{"formula": "CsHSO4", "sg": "P21/c", "case": "(010) surface, ending in half a plane of O over O, from the bulk band edges", "xc": "HSE06 hybrid DFT", "IP [eV]": 8.29}